Compound & System & Method & Remark & Energy of substitutional Si paired with an Ir-site vacancy, relative to the lowest-energy Si state there [eV] \\
\hline
Si atom migration along the coincidence-matched Ir(111)/TiN(111) heterointerface with Ti-terminated TiN & 16:13 heterointerface supercell, azimuthal angle 13.9°, misfit strain of 0.8% and 0.8% accommodated in TiN & RPBE & the same calculation in r2SCAN missed its lab check; an idealized interface; metastable, as the host can rebuild around the defect & 0.96 \\